Calculated properties

[HISS] ordered Y₃CuAl₀.₅In₁.₅ [No. 107]: DOS near E_F (about ±0.4 eV) = 0.450 states/eV per atom
[r²SCAN] RhCuAl₄ [No. 124]: DOS near E_F (about ±0.4 eV) = 0.352 states/eV per atom
[GGA-PBEsol] ordered Cu₂SnSTe₁.₅Se₀.₅ [No. 1]: DOS near E_F (about ±0.4 eV) = 0.320 states/eV per atom, highest zone-center phonon frequency of the computed cell = 301.0 1/cm, enthalpy of mixing ΔH_mix from the Cmc21 end members Cu₂SnSSe₂ and Cu₂SnSTe₂ = 4.942 meV/atom
[OFR2] RhNiMg₂ [No. 123]: DOS near E_F (about ±0.4 eV) = 0.486 states/eV per atom
[LDA (VWN)] AuSn [Fm-3m] (remark: doubtful): DOS near E_F (about ±0.4 eV) = 0.515 states/eV per atom
[GGA-PBEsol] Ba₈Cu₃Au [No. 12]: DOS near E_F (about ±0.4 eV) = 0.922 states/eV per atom, highest zone-center phonon frequency of the computed cell = 102.4 1/cm, enthalpy of mixing ΔH_mix from the I4/mmm end members Ba₂Cu and Ba₂Au = 0.441 meV/atom
[LDA] ordered Sr₂.₅Ca₀.₅Ag₂In [No. 12]: DOS near E_F (about ±0.4 eV) = 0.585 states/eV per atom
[SCAN] Pd₆HfSn [No. 225]: DOS near E_F (about ±0.4 eV) = 0.188 states/eV per atom
[vdW-DF] SrAuZn2Si [Fmm2]: DOS near E_F (about ±0.4 eV) = 0.335 states/eV per atom, enthalpy of mixing ΔH_mix from the I4mm end members SrAuZn₃ and SrAuSi₃ = -86.45 meV/atom
[r²SCAN+rVV10] WMoGe4 [P4/mmm]: DOS near E_F (about ±0.4 eV) = 0.209 states/eV per atom
[r²SCAN] ScAuAg [No. 107]: DOS near E_F (about ±0.4 eV) = 0.349 states/eV per atom
[LDA+SOC] MnPt [No. 123]: DOS near E_F (about ±0.4 eV) = 0.708 states/eV per atom, maximum local spin moment = 3.438 μB, maximum on-site orbital magnetic moment (absolute value) = 0.041 μB [measured: ordered moment = 4.3 μB (for Mn, atomically ordered)]
[r²SCAN+rVV10] NiMgS₂ [No. 115]: DOS near E_F (about ±0.4 eV) = 0.424 states/eV per atom, highest zone-center phonon frequency of the computed cell = 485.2 1/cm
[GGA-PBEsol] TiCrC [No. 129]: DOS near E_F (about ±0.4 eV) = 0.344 states/eV per atom, highest zone-center phonon frequency of the computed cell = 683.7 1/cm
[HISS] Ba₃Rh₆Zn₂Cd [No. 12]: DOS near E_F (about ±0.4 eV) = 0.302 states/eV per atom, enthalpy of mixing ΔH_mix from the R3̄m end members BaRh₂Zn and BaRh₂Cd = 7.386 meV/atom
[MS0] L12 CrPd₃, uniaxial strain ∥ [001]: -1%: DOS near E_F (about ±0.4 eV) = 1.034 states/eV per atom, maximum local spin moment = 3.347 μB, E(ε) − E(0) = 0.481 meV/atom, uniaxial stress σ (positive in tension) = -1.134 GPa
[r²SCAN] ordered Hf₀.₅Ti₀.₅NiSi₄ [No. 10]: DOS near E_F (about ±0.4 eV) = 0.334 states/eV per atom, highest zone-center phonon frequency of the computed cell = 451.8 1/cm, enthalpy of mixing ΔH_mix from the R3̄m end members TiNiSi₄ and HfNiSi₄ = 6.228 meV/atom
[GGA-PBEsol] ZrMoTe₄ [No. 59]: DOS near E_F (about ±0.4 eV) = 0.748 states/eV per atom
[HSE06] YSc₂InN [No. 123]: DOS near E_F (about ±0.4 eV) = 0.404 states/eV per atom
[LDA] MgTi2O4 [Fd-3m]: DOS near E_F (about ±0.4 eV) = 0.582 states/eV per atom
[LDA (VWN)] NiSe [No. 225]: DOS near E_F (about ±0.4 eV) = 0.754 states/eV per atom
[LDA] ordered Hf₀.₂₅Zr₀.₇₅Se₁.₅Te₀.₅ [No. 156], (0001) biaxial strain, ε = -0.75%: DOS near E_F (about ±0.4 eV) = 0.241 states/eV per atom
[optB86b-vdW] MgHf₂In₃ [No. 123]: DOS near E_F (about ±0.4 eV) = 0.548 states/eV per atom
[LDA] Rh₅Co [No. 123]: DOS near E_F (about ±0.4 eV) = 1.424 states/eV per atom, maximum local spin moment = 1.271 μB
[WC] Hf2TiMnAl3 [P6mm] (remark: doubtful): DOS near E_F (about ±0.4 eV) = 0.737 states/eV per atom, spin polarisation near the Fermi level = 17.91 %, maximum local spin moment = 2.058 μB
[AM05] Zr₂Pd₄HgAu [No. 65]: DOS near E_F (about ±0.4 eV) = 0.461 states/eV per atom
[GGA-PBEsol] Na₃Eu₂BiS₆ [No. 12]: DOS near E_F (about ±0.4 eV) = 0.987 states/eV per atom, spin polarisation near the Fermi level = 92.24 %, VRH shear modulus G = 24.41 GPa, modulus of elasticity (Hill average) = 61.42 GPa, maximum local spin moment = 6.351 μB, enthalpy of mixing ΔH_mix from the R3̄m end members NaEuS₂ and NaBiS₂ = 1.991 meV/atom
[HSE06] Ag₃AlB₈ [No. 191]: DOS near E_F (about ±0.4 eV) = 0.188 states/eV per atom
[r²SCAN] Mg2NbO3 [C2/m]: DOS near E_F (about ±0.4 eV) = 0.146 states/eV per atom, VRH shear modulus G = 133.7 GPa, modulus of elasticity (Hill average) = 329.4 GPa, highest zone-center phonon frequency of the computed cell = 686.8 1/cm, Voigt-Reuss-Hill Poisson ratio ν_VRH = 0.232, speed of sound (longitudinal, polycrystalline) = 8.419 km/s
[MS-PBEl] Ga2AlN2As [P3m1], on the lattice of Ga2AlN2P: DOS near E_F (about ±0.4 eV) = 0.111 states/eV per atom
[LDA] A15 Nb3Pt [Pm-3n]: DOS near E_F (about ±0.4 eV) = 1.066 states/eV per atom
[r²SCAN+D3(BJ)] WTiSe₃Te [No. 156]: DOS near E_F (about ±0.4 eV) = 0.353 states/eV per atom